{"compound": "InSn", "space_group": "P-6m2", "system": "(11-20) surface, 19.4 Å film", "method": "HSE06", "remark": "doubtful", "near-Fermi-level density of states (DOS, window half-width ≈ 0.2 eV) [states/eV per atom]": 0.509}